Computed values

Task: estimate the optB86b-vdW result for Sn2PbBi2 intermetallic in I4/mmm.
Answer: volume 31.6 Å³/atom

Q: What does HSE06+D3 give for TiZr3SSe7 in P3m1?
A: The volume is 24.7 Å³/atom.

Task: estimate the r²SCAN+D3(BJ) result for ScTeCl in Pmmn.
Answer: volume 28.6 Å³/atom

Q: What does vdW-DF2 give for Lu2ScAlO6 in C2/m?
A: The volume is 11.9 Å³/atom.

Q: What does DFT (PBEsol) give for Pb2HfTiO6 (lead hafnium titanium oxide) in P4/mmm (P4/mmm ordered phase, 33% dissimilar pairs)?
A: The volume is 13.1 Å³/atom.

Task: estimate the MACE-MPA-0 (machine-learned potential) result for MgPt4PdSb (magnesium platinum palladium antimonide) in P4/mmm (biaxially strained by +0.75% in the (001) plane).
Answer: volume 17.3 Å³/atom

Q: What does rev-vdW-DF2 give for VWSe3Te in C2/m?
A: The volume is 21.9 Å³/atom.

Task: estimate the SevenNet-0 (machine-learned potential) result for Sc4P3S in Cmmm (biaxially strained by -1.6% in the (100) plane).
Answer: volume 18.3 Å³/atom

Q: What does MACE-MPA-0 (machine-learned potential) give for BaMg5Ni2 intermetallic in Immm?
A: The volume is 23.1 Å³/atom.

Q: What does DFT (PBEsol) give for CuAgGeS3 in Cm (-2.25% biaxial strain in the (001) plane)?
A: The volume is 19.3 Å³/atom.

Task: estimate the r2SCAN meta-GGA result for Ti3Mo2C2N3 in R3m.
Answer: volume 10.0 Å³/atom

Q: What does HSE06 hybrid DFT give for MgNi2Te3 (magnesium nickel telluride) in P6_322 (biaxially strained by -1.6% in the (0001) plane)?
A: The volume is 20.3 Å³/atom.

Q: What does SCAN give for RhNiZnGa intermetallic in F-43m (biaxially strained by +3.6% in the (110) plane)?
A: The volume is 12.9 Å³/atom.

Q: What does rSCAN give for GeSi5 in C222 (biaxially strained by -1.5% in the (001) plane)?
A: The volume is 20.1 Å³/atom.

Task: estimate the DFT (PBEsol) result for InBAs2 in R3m.
Answer: volume 20.4 Å³/atom

Task: estimate the DFT-LDA result for VSn3Se8 (vanadium tin selenide) in P-3m1.
Answer: volume 23.4 Å³/atom